compound & space group & system & theory & result \\
\hline
β-H₂CdO₂ & - & -1% uniaxial deformation along [0001] & PBE+D3(BJ) & energy relative to the unstrained cell 0.275 meV/atom; uniaxial stress, positive in tension -0.500 GPa \\
La5AgPb3 & P63/mcm & +1.6% biaxial strain in the (10-10) plane & DFT (PBE) & energy relative to the unstrained cell 3.467 meV/atom; mean in-plane stress, positive in tension 1.049 GPa \\